First-principles data

| crystal | space group | system | lab value | method | remark | result |
|---|---|---|---|---|---|---|
| Ru4La4Si3Ge | I4mm | - | - | r2SCAN | - | average volume per atom 21.8 Å3/atom |
| AuScS2 | R-3m | - | - | HSE06 | - | a 3.821 Å; c 21.84 Å; mass density 5.523 g/cc; mean nearest-neighbour (NN) spacing 2.365 Å; minimum distance from Au to any other atom 2.291 Å |
| ordered In0.75Ga0.25As | P-4m2 | constrained to the In3GaSb4 lattice | - | PET-OMAD-S (machine-learned potential) | without LO-TO splitting | top zone-centre optical mode 191 cm-1 |
| SrCu2 | Fd-3m | - | - | SevenNet-l3i5 (machine-learned potential) | - | E_f 0.00 eV atom⁻¹ |
| Ru5NiPd2 | I4/mmm | - | - | r2SCAN | - | E_f 0.23 eV atom⁻¹ |
| Rh4Ti2SiGe | Cmmm | under biaxial strain of +1.5% in the (001) plane, other dimensions fixed | - | HSE06 | - | calculated E_gap 0.00 eV |
| HfSiC2 | P3m1 | -0.5% uniaxial deformation along [0001] | - | PBEsol | - | E(ε) − E(0) 0.176 meV/atom; uniaxial normal stress (compression negative) -0.712 GPa |
| GaMg7 | P-6m2 | - | - | SCAN | - | N(E) within ~0.2 eV of EF 0.398 states/eV per atom |
| Ag2K3CsAs2 | Pm | - | - | PBEsol | - | calculated E_gap 1.02 eV |
| InAg2Au | F222 | - | - | HSE06 | - | average volume per atom 18.6 Å3/atom |
| ordered GeSe0.8Te0.2 | Immm | - | - | PET-OMat-S (machine-learned potential) | - | E_f -0.17 eV atom⁻¹ |
| MgZnO2 | Pmmn | +1.5% biaxial strain in the (100) plane | Mg0.5Zn0.5O (alloy): band gap 4.5 eV (film) | WC | - | calculated E_gap 2.29 eV |
| Ca3N2 | P-3m1 | +1.2% biaxial strain in the (10-10) plane | - | r2SCAN | - | lowest ω_opt(Γ) (< 0 if imaginary) 117.9 cm-1 |
| In2AlCo4Ge | Pmmm | - | - | PBEsol+SOC | - | N(E) within ~0.4 eV of EF 0.653 states/eV per atom; maximum atom-resolved spin moment 0.593 μB; maximum absolute local orbital moment 0.033 μB |
| Pt3STeSe4 | P1 | - | - | r2SCAN+D3(BJ) | - | average volume per atom 21.2 Å3/atom |
| zinc-blende beryllium selenide | - | (111) in-plane biaxial strain of -2.4% | - | r2SCAN | - | lowest ω_opt(Γ) (< 0 if imaginary) 504.8 cm-1 |